| compound | space group | case | method | remark | result |
|---|---|---|---|---|---|
| hexagonal WCrSe<sub>4</sub> | P-6m2, hexagonal | point defect Br<sub>Se</sub> (next to 3 W), substitution level 1/16 | DFT (PBE) | doubtful: the moment doesn't fit the electron count, so bands are partly filled on this k-mesh | net spin moment of the cell 0.526 μB; largest spin moment on one atom 0.149 μB |
| W2SSe3 | P3m1 | Bi substituting for S, 1 in 4 | DFT-LDA | doubtful | net spin moment of the cell 0.000 μB; largest spin moment on one atom 0.000 μB |
| YInSSe<sub>2</sub> | - | point defect Ca<sub>Y</sub> in a sheet, doped with 25% calcium | PW91 | doubtful: the moment doesn't fit the electron count, so bands are partly filled on this k-mesh | net spin moment of the cell 0.556 μB; largest spin moment on one atom 0.037 μB |
| monoclinic ordered Ge<sub>0.75</sub>Si<sub>0.25</sub>O<sub>2</sub> | P2/m, monoclinic | point defect In<sub>Si</sub>, substitution level 1/4 | DFT (PBEsol) | doubtful | net spin moment of the cell 0.284 μB; largest spin moment on one atom 0.026 μB |
| beta-Si3N4 | P63/m | C substituting for N (site 1 of 2), 1 in 16 | r2SCAN meta-GGA | doubtful | net spin moment of the cell 1 μB |
| orthorhombic CoNiF<sub>4</sub> | Cmmm, orthorhombic | point defect Fe<sub>Co</sub>, substitution level 1/4 | DFT (PBE) | - | net spin moment of the cell 5.325 μB; largest spin moment on one atom 3.545 μB |
| caesium silver indium chloride double perovskite | Fm-3m, cubic | neutral point defect V<sub>Cs</sub>, 30 atoms/cell | DFT (PBEsol) | doubtful | net spin moment of the cell 0.130 μB; largest spin moment on one atom 0.044 μB |
| SnSi5C6 | P3m1 | B substituting for C (site 6 of 6), 1 in 24 | HSE06 hybrid DFT | doubtful | net spin moment of the cell 0.000 μB; largest spin moment on one atom 0.109 μB |
| monoclinic BaSrIn<sub>2</sub>O<sub>5</sub> | Cc, monoclinic | neutral point defect V<sub>In</sub> (6-fold site), 36 atoms/cell | r2SCAN meta-GGA | doubtful | net spin moment of the cell 3 μB |
| α-PbO2-type GeO2 | Pbcn | N substituting for O, 1 in 16 | DFT (PBEsol) | - | net spin moment of the cell 0.999 μB; largest spin moment on one atom 0.550 μB |
| rhombohedral NaCrSe<sub>2</sub> | R-3m, rhombohedral | point defect Ti<sub>Cr</sub>, substitution level 1/7 | DFT (PBE) | - | net spin moment of the cell 19 μB; largest spin moment on one atom 3.038 μB |
| BN | P-6m2 | Si substituting for N (site 1 of 2), 1 in 24 | optB88-vdW | - | net spin moment of the cell 1 μB; largest spin moment on one atom 0.232 μB |